{"formula": "M'-lutetium orthotantalate", "xc": "GGA-PBEsol", "highest zone-centre vibration of the computed cell [cm⁻¹]": 805.4}